| Formula | Symmetry | Functional | Spread of the onset of absorption between polarisations [eV] | Electronic permittivity by independent particles | Limiting solar efficiency of a film 500 nm thick [%] | Absorption coefficient at 589 nm [per μm] |
|---|---|---|---|---|---|---|
| tetragonal SnTl₂TeSe₄ | I4/mcm | r2SCAN+rVV10 with independent particles and HSE06's gap | 0.54 | 12.32 | 19.6 | 20.95 |